Simulation summary

[HSEsol] Ta2NbW3Mo6 (Immm), (001) face, 20.1 Å film: near-Fermi-level density of states (DOS, window half-width ≈ 0.2 eV) = 0.446 states/eV per atom
[MS0] Cd4Zn2S3Te3 (P3m1), Hg_Cd (site 2 of 4), 1 in 12 (remark: doubtful: it includes the strain energy of another functional's geometry): energy of substitution = 0.9 eV
[LDA] MgNiSi (P4/nmm), Ni_Mg^{×}, 48-atom cell: near-Fermi-level density of states (DOS, window half-width ≈ 0.4 eV) = 0.533 states/eV per atom
[r²SCAN] TiSi4C5 (Imm2), N_C (next to 4 Si), 1 in 25: unit-cell parameter a = 3.108 Å, unit-cell parameter b = 15.80 Å, cell length c = 4.406 Å, average distance from the impurity site to the 4 nearest atoms = 1.922 Å, relative change in mean atomic volume = -0.482 %